First-principles data

| Crystal | Case | Theory | Remark | Result |
|---|---|---|---|---|
| a-InGaZnO4 at a low density of 5.53 g/cm³ | In atom (neighbours O at 2.06, 2.10, 2.10, 2.14, 2.20 and 2.56 Å; nearest metal Ga at 3.10 Å; 2.64 Å from the defect) at interstitial H (charge +1; as a hydroxyl; nearest metals In at 2.6 Å, In at 2.6 Å, Ga at 2.8 Å, Zn at 3.1 Å and In at 3.1 Å) | HSE06 ΔSCF on r2SCAN geometries | not checked against measurements; a learned potential made the glass; includes a lasting rearrangement of the glass; without the cell's charged background, about 0.2 eV higher per unit of positive charge | indium 3d core-level binding energy minus its mean value in the film without defects -0.30 eV |
| zinc-blende indium monophosphide | phosphorus-on-indium antisite defect, charge +2, atom: In with 4 P at 2.54 to 2.68 Å, 4.1 Å from the defect | r2SCAN ΔSCF | such values missed their lab check, which had only other elements; one k-point can split like atoms by about 0.3 eV | binding-energy shift of the In 3d photoemission peak from its position in the defect-free material 0.57 eV; initial-state contribution to the In 3d core-level shift relative to the perfect crystal 0.58 eV; screening contribution to the In 3d binding-energy shift with respect to the pristine crystal -0.01 eV |
| amorphous In2O3 | In atom (neighbours O at 2.09, 2.12, 2.14, 2.22, 2.33 and 2.34 Å; nearest metal In at 3.37 Å; 2.57 Å from the defect) at interstitial H (charge +1; as a hydroxyl; nearest metals In at 2.5 Å, In at 2.6 Å, In at 2.7 Å, In at 2.8 Å and In at 3.0 Å) | LAK ΔSCF on r2SCAN geometries | not checked against measurements; a learned potential made the glass; without the cell's charged background, about 0.2 eV higher per unit of positive charge | indium 3d core-level binding energy minus its mean value in the film without defects -0.01 eV |
| amorphous indium gallium zinc oxide with an atomic ratio of In:Ga:Zn = 2:1:1 | In atom (with a share of the trapped electrons; neighbours O at 2.11, 2.20, 2.32 and 2.56 Å; nearest metal In at 2.90 Å; 4.99 Å from the defect) at an O vacancy holding one H (charge -1; as H on metal; the missing O was bonded to 3 In and 1 Zn; nearest metals Zn at 1.9 Å, In at 2.2 Å, In at 2.2 Å, In at 2.8 Å and Zn at 3.5 Å) | HSE06 ΔSCF on r2SCAN geometries | not checked against measurements; a learned potential made the glass; it may ionize in a larger cell; metals trap two of the electrons, and in HSE06 such forms are almost never as stable as charge +1; without the cell's charged background, about 0.2 eV higher per unit of positive charge | indium 3d core-level binding energy minus its mean value in the film without defects -0.39 eV |
| amorphous In-Zn mixed oxide with a molar In-to-Zn ratio of 2:1 | In atom (neighbours O at 2.09, 2.13, 2.20, 2.30 and 2.48 Å; H at 1.84 Å; nearest metal In at 3.18 Å; 1.84 Å from the defect) at an O vacancy holding one H (charge +1; as H on metal; the missing O was bonded to 4 In; nearest metals In at 2.1 Å, In at 2.2 Å, In at 2.6 Å, In at 3.0 Å and In at 3.5 Å) | LAK ΔSCF on r2SCAN geometries | not checked against measurements; a learned potential made the glass; without the cell's charged background, about 0.2 eV higher per unit of positive charge | indium 3d core-level binding energy minus its mean value in the film without defects 0.05 eV |
| amorphous In-Ga-Zn oxide (In:Ga:Zn = 1:3:2) | In atom (with a share of the trapped electrons; neighbours O at 2.09, 2.17, 2.25 and 2.40 Å; nearest metal Zn at 2.67 Å; 3.27 Å from the defect) at interstitial H (charge -1; as a hydroxyl; nearest metals Ga at 2.4 Å, Zn at 2.6 Å, In at 2.9 Å, Zn at 3.0 Å and Zn at 3.0 Å) | r2SCAN ΔSCF | not checked against measurements; a learned potential made the glass; metals trap two of the electrons, and in HSE06 such forms are almost never as stable as charge +1; includes a lasting rearrangement of the glass; without the cell's charged background, about 0.2 eV higher per unit of positive charge | indium 3d core-level binding energy minus its mean value in the film without defects -0.60 eV |
| amorphous In-Ga mixed oxide with a molar In-to-Ga ratio of 3:1 | In atom (with a share of the trapped electrons; neighbours O at 2.07, 2.09 and 2.20 Å; nearest metal In at 2.71 Å; 3.1 Å from the defect) at an O vacancy holding one H (charge -1; as H on metal; the missing O was bonded to 3 In and 1 Ga; nearest metals In at 2.0 Å, Ga at 2.1 Å, In at 2.5 Å, In at 3.3 Å and In at 3.6 Å) | HSE06 ΔSCF on r2SCAN geometries | not checked against measurements; a learned potential made the glass; it may ionize in a larger cell; metals trap two of the electrons, and in HSE06 such forms are almost never as stable as charge +1; includes a lasting rearrangement of the glass; without the cell's charged background, about 0.2 eV higher per unit of positive charge | indium 3d core-level binding energy minus its mean value in the film without defects -0.80 eV |
| Al2O3 on InGaZnO4 (both amorphous) | In atom (bonded to 5 O at 2.16 to 2.38 Å and 1 N at 2.21 Å; bonded to the added N; 1.0 Å into the amorphous InGaZnO4 from the interface) at an O vacancy with added NH (charge 0; 1.2 Å into the amorphous InGaZnO4 from the interface) in a stack | PBEsol ΔSCF on HSE06 geometries | atoms' shifts narrowly missed their lab check; one small model of the interface | EB(In 3d, with defect) − EB(In 3d, same atom without defect) -0.11 eV; initial-state contribution to the In 3d core-level shift relative to the same atom without the defect -0.06 eV; final-state component of the In 3d CLS vs. the same atom in the defect-free cell -0.05 eV |
| amorphous indium gallium zinc oxide with an atomic ratio of In:Ga:Zn = 5:1:6 | In atom (neighbours O at 2.05, 2.07, 2.16, 2.19 and 2.22 Å; nearest metal In at 3.14 Å), quenched, defect-free, sample ID 2 | HSE06 ΔSCF on r2SCAN geometries | not checked against measurements; a learned potential made the glass | indium 3d core-level binding energy minus its mean value in the film without defects 0.15 eV |
| amorphous indium gallium zinc oxide with an atomic ratio of In:Ga:Zn = 4:1:1 | In atom (neighbours O at 2.12, 2.14, 2.15, 2.19 and 2.21 Å; H at 1.95 Å; nearest metal Ga at 3.09 Å; 1.95 Å from the defect) at an O vacancy holding one H (charge +1; as H on metal; the missing O was bonded to 3 In and 1 Ga; nearest metals In at 2.2 Å, In at 2.3 Å, Zn at 2.8 Å, In at 2.8 Å and Ga at 3.3 Å) | HSE06 ΔSCF on r2SCAN geometries | not checked against measurements; a learned potential made the glass; without the cell's charged background, about 0.2 eV higher per unit of positive charge | indium 3d core-level binding energy minus its mean value in the film without defects -0.09 eV |
| amorphous indium gallium zinc oxide with an atomic ratio of In:Ga:Zn = 1:2:1 | In atom (with a share of the trapped electrons; neighbours O at 2.07, 2.11, 2.20, 2.23 and 2.32 Å; nearest metal In at 2.76 Å; 2.04 Å from the defect) at an O vacancy (charge 0; the missing O was bonded to 3 In; nearest metals In at 1.8 Å, In at 2.0 Å, In at 2.6 Å, Ga at 3.4 Å and Ga at 4.0 Å) | HSE06 ΔSCF on r2SCAN geometries | not checked against measurements; a learned potential made the glass; includes a lasting rearrangement of the glass | indium 3d core-level binding energy minus its mean value in the film without defects -1.02 eV |
| amorphous indium gallium zinc oxide with an atomic ratio of In:Ga:Zn = 3:1:1 | In atom (neighbours O at 2.13, 2.14, 2.17, 2.19, 2.29 and 2.37 Å; nearest metal In at 3.32 Å; 3.05 Å from the defect) at interstitial H (charge +1; as a hydroxyl; nearest metals Zn at 2.5 Å, In at 2.7 Å, Zn at 2.7 Å, In at 2.8 Å and Zn at 2.8 Å) | LAK ΔSCF on r2SCAN geometries | not checked against measurements; a learned potential made the glass; without the cell's charged background, about 0.2 eV higher per unit of positive charge | indium 3d core-level binding energy minus its mean value in the film without defects 0.10 eV |
| amorphous In-Ga-Zn oxide (In:Ga:Zn = 4:2:3) | In atom (with a share of the trapped electrons; neighbours O at 2.13, 2.13, 2.22 and 2.31 Å; nearest metal Ga at 2.57 Å; 3.84 Å from the defect) at interstitial H (charge -1; as a hydroxyl; nearest metals Zn at 2.4 Å, Zn at 2.6 Å, Ga at 2.7 Å, In at 2.8 Å and In at 2.8 Å) | r2SCAN ΔSCF | not checked against measurements; a learned potential made the glass; metals trap two of the electrons, and in HSE06 such forms are almost never as stable as charge +1; without the cell's charged background, about 0.2 eV higher per unit of positive charge | indium 3d core-level binding energy minus its mean value in the film without defects -0.33 eV |
| amorphous In-Ga mixed oxide with a molar In-to-Ga ratio of 1:1 | In atom (with a share of the trapped electrons; neighbours O at 2.10, 2.13, 2.28, 2.28 and 2.40 Å; nearest metal Ga at 2.76 Å; 1.99 Å from the defect) at an O vacancy (charge 0; the missing O was bonded to 3 In and 1 Ga; nearest metals Ga at 1.7 Å, In at 2.0 Å, In at 2.5 Å, In at 2.7 Å and In at 3.2 Å) | r2SCAN ΔSCF | not checked against measurements; a learned potential made the glass; it may ionize in a larger cell | indium 3d core-level binding energy minus its mean value in the film without defects -0.82 eV |
| amorphous In-Ga mixed oxide with a molar In-to-Ga ratio of 2:1 | In atom (with a share of the trapped electrons; neighbours O at 2.05, 2.14, 2.18 and 2.20 Å; nearest metal In at 2.78 Å; 4.86 Å from the defect) at interstitial H (charge -1; as a hydroxyl; nearest metals Ga at 2.4 Å, In at 2.5 Å, Ga at 2.6 Å, In at 2.6 Å and In at 2.7 Å) | HSE06 ΔSCF on r2SCAN geometries | not checked against measurements; a learned potential made the glass; metals trap two of the electrons, and in HSE06 such forms are almost never as stable as charge +1; without the cell's charged background, about 0.2 eV higher per unit of positive charge | indium 3d core-level binding energy minus its mean value in the film without defects -0.58 eV |
| amorphous In-Zn oxide (In:Zn = 1:1) | In atom (with a share of the trapped electrons; neighbours O at 2.25, 2.26, 2.31, 2.33 and 2.50 Å; nearest metal Zn at 3.04 Å; 2.6 Å from the defect) at interstitial H (charge -1; as a hydroxyl; nearest metals In at 2.6 Å, Zn at 2.6 Å, In at 2.6 Å, Zn at 2.7 Å and In at 2.9 Å) | HSE06 ΔSCF on r2SCAN geometries | not checked against measurements; a learned potential made the glass; it may ionize in a larger cell; metals trap two of the electrons, and in HSE06 such forms are almost never as stable as charge +1; without the cell's charged background, about 0.2 eV higher per unit of positive charge | indium 3d core-level binding energy minus its mean value in the film without defects -0.39 eV |